DFT results

As1 Mg1 Sb1 [I212121] was studied in HSE06, where its average distance from Sb to its 4 nearest neighbors equals 2.765 angstrom.
Ge1 P1 Sb1 Zn1 [Cc] was studied in HSE06, where its average distance from Sb to its 4 nearest neighbors equals 2.638 angstrom.
Within r2SCAN, Al3 As2 Bi1 Ga1 Sb1 [Cm] is found to have an average distance from Sb to its 4 nearest neighbors of 2.624 angstrom and an average distance from Bi to its 4 nearest neighbors of 2.680 angstrom.
Within r2SCAN, Mg4BiSbN6 [Cm] is found to have an average distance from Sb to its 4 nearest neighbors of 2.003 angstrom and an average distance from Bi to its 4 nearest neighbors of 2.122 angstrom.
Al5 As1 P2 Sb2 [P1] was studied in r2SCAN, where its average distance from Sb to its 4 nearest neighbors equals 2.642 angstrom.
As1 Ga2 In2 P1 Sb2 [Pm] was studied in r2SCAN, where its average distance from Sb to its 4 nearest neighbors equals 2.716 angstrom and its average distance from P to its 4 nearest neighbors equals 2.519 angstrom.
Ir1 P1 Sb1 [P21/c] was studied in r2SCAN, where its average distance from Sb to its 4 nearest neighbors equals 2.645 angstrom.
Ba2 O5 Sb2 [P21/c] was studied in r2SCAN, where its average distance from Sb to its 4 nearest neighbors equals 2.123 angstrom.
Sb3GaAlAs5 [Cm] was studied in PBEsol, where its average distance from Sb to its 4 nearest neighbors equals 2.762 angstrom.
B3 P1 Sb2 [Cmc21] was studied in r2SCAN, where its average distance from Sb to its 4 nearest neighbors equals 2.271 angstrom.
Within r²SCAN+D3(BJ), F8 Mg1 Sb2 [C2/m] is found to have an average distance from Sb to its 4 nearest neighbors of 2.056 angstrom.
Al1 Ga3 Sb4 [Pm] was studied in r2SCAN, where its average distance from Sb to its 4 nearest neighbors equals 2.660 angstrom.